Simulation summary

GaAl4BAs6 (Cm); DFT (LDA); direction-averaged hole mass m_h (harmonic mean): 0.195 mₑ